Calculated properties

Q: What does DFT-PBEsol give for the (010) surface of CsCuAs in C2/m (4.1 Å film)?
A: The γ_surf is 0.6 J/m2.

Task: estimate the PET-MAD-S 1.6+D3(BJ) (machine-learned potential) result for a (110)-oriented Ba2AuP surface in Fm-3m, no. 225 (11.0 Å thick).
Answer: γ_surf 0.7 J/m2

Task: estimate the HSE03 result for a (110)-oriented SrLa2Ag surface in P4mm, no. 99 (5.3 Å thick) (remark: doubtful: it includes the strain energy of another functional's geometry).
Answer: γ_surf 0.5 J/m2

Q: What does PET-OMat-S (machine-learned potential) give for a (110)-oriented Cd2SSe surface in I41/amd, no. 141 (3.9 Å thick)?
A: The γ_surf is 0.3 J/m2.

Q: What does optB88-vdW give for a (010)-oriented SrYAuSe3 surface in P21/m, no. 11 (6.1 Å thick) (remark: doubtful: it includes the strain energy of another functional's geometry)?
A: The γ_surf is 0.9 J/m2.

Task: estimate the SevenNet-l3i5 (machine-learned potential) result for a (100)-oriented orthorhombic GdAlO3 surface (8.0 Å thick).
Answer: γ_surf 1.3 J/m2

Task: estimate the DFT-r2SCAN result for a (110)-oriented fluorite PaO2 surface (3.8 Å thick).
Answer: γ_surf 1.3 J/m2

Q: What does DFT-r2SCAN give for a (010)-oriented Cd2HgS2Te surface in Imm2, no. 44 (12.9 Å thick)?
A: The γ_surf is 0.4 J/m2.

Task: estimate the DFT-HSE06 result for a (10-10)-oriented Ca2VIr3 surface in P63/mmc, no. 194 (14.2 Å thick) (remark: doubtful: it includes the strain energy of another functional's geometry).
Answer: γ_surf 1.6 J/m2

Q: What does DFT-r2SCAN give for a (110)-oriented HfZr3CN3 surface in P4mm, no. 99 (4.6 Å thick)?
A: The γ_surf is 1.7 J/m2.

Task: estimate the vdW-DF3-opt2 result for a (010)-oriented Ba2SrS3 surface in Immm, no. 71 (9.3 Å thick) (remark: doubtful: it includes the strain energy of another functional's geometry).
Answer: γ_surf 0.5 J/m2

Q: What does MACE-MPA-0 (machine-learned potential) give for a (010)-oriented CaMg2Ir surface in Cmcm, no. 63 (10.2 Å thick)?
A: The γ_surf is 0.5 J/m2.

Q: What does DFT-PBEsol give for a (001)-oriented CaBi2O4 surface in C2/m, no. 12 (12.2 Å thick)?
A: The γ_surf is 0.3 J/m2.

Q: What does optB86b-vdW give for the (100) surface of PbO2 in C2/m (7.8 Å film) (remark: doubtful: it includes the strain energy of another functional's geometry)?
A: The γ_surf is 0.9 J/m2.

Task: estimate the HISS result for the (010) surface of Ni3Cu in C2/m (6.2 Å film) (remark: doubtful: it includes the strain energy of another functional's geometry).
Answer: γ_surf 1.7 J/m2

Q: What does DFT-PBEsol give for a (110)-oriented Zr3PtN surface in Cmcm, no. 63 (12.8 Å thick)?
A: The γ_surf is 2.2 J/m2.

Task: estimate the r2SCAN+SOC result for a (010)-oriented MoAs2 surface in Cmc21, no. 36 (11.7 Å thick) (remark: doubtful: it includes the strain energy of another functional's geometry).
Answer: γ_surf 1.0 J/m2

Task: estimate the DFT-r2SCAN result for a (11-20)-oriented CsRbPtC2 surface in P3m1, no. 156 (5.5 Å thick).
Answer: γ_surf 0.2 J/m2

Q: What does BEEF-vdW give for a (10-10)-oriented Zn3Se2Te surface in P63mc, no. 186 (10.6 Å thick) (remark: doubtful: it includes the strain energy of another functional's geometry)?
A: The γ_surf is 0.3 J/m2.

Task: estimate the DFT-r2SCAN result for a (10-10)-oriented BaTiV2O8 surface in P-3m1, no. 164 (14.3 Å thick).
Answer: γ_surf 1.2 J/m2

Q: What does MS-PBEl give for a (110)-oriented TaPdZn2 surface in P4/mmm, no. 123 (4.1 Å thick) (remark: doubtful: it includes the strain energy of another functional's geometry)?
A: The γ_surf is 1.6 J/m2.

Q: What does DFT-PBEsol give for a (110)-oriented Ti4RuCoCu2 surface in P4mm, no. 99 (6.5 Å thick)?
A: The γ_surf is 2.1 J/m2.

Task: estimate the r2SCAN+SOC result for a (110)-oriented Ti4IrCu surface in P4/mmm, no. 123 (4.2 Å thick).
Answer: γ_surf 2.1 J/m2

Q: What does DFT-r2SCAN give for a (100)-oriented BaMg2Ga6 surface in Immm, no. 71 (6.5 Å thick)?
A: The γ_surf is 0.8 J/m2.

Q: What does DFT-r2SCAN give for a (110)-oriented InAlAsSb surface in Pmn21, no. 31 (3.7 Å thick)?
A: The γ_surf is 0.5 J/m2.

Q: What does DFT-PBEsol give for a (11-20)-oriented RuCo3Ni3 surface in R3m, no. 160 (3.8 Å thick)?
A: The γ_surf is 2.8 J/m2.

Q: What does DFT-HSE06 give for a (100)-oriented NpPd2Si2 surface in I4/mmm, no. 139 (4.0 Å thick) (remark: not the ground state; doubtful: it includes the strain energy of another functional's geometry)?
A: The γ_surf is 1.5 J/m2.

Q: What does DFT-r2SCAN give for a (100)-oriented BaNi2Si surface in Pmmn, no. 59 (10.0 Å thick)?
A: The γ_surf is 1.1 J/m2.

Task: estimate the HISS result for a (010)-oriented SbGaS2Te surface in Cc, no. 9 (13.9 Å thick) (remark: doubtful: it includes the strain energy of another functional's geometry).
Answer: γ_surf 0.0 J/m2

Q: What does DFT-HSE06 give for a (11-20)-oriented Ta3Cu2Al3 surface in P3m1, no. 156 (6.5 Å thick) (remark: doubtful: it includes the strain energy of another functional's geometry)?
A: The γ_surf is 1.8 J/m2.

Q: What does PET-OMAD-S (machine-learned potential) give for a (100)-oriented TiNb7 surface in I4/mmm, no. 139 (11.5 Å thick)?
A: The γ_surf is 2.0 J/m2.

Task: estimate the sX-LDA result for a (110)-oriented BaSrPt surface in F-43m, no. 216 (5.3 Å thick) (remark: doubtful: it includes the strain energy of another functional's geometry).
Answer: γ_surf 0.5 J/m2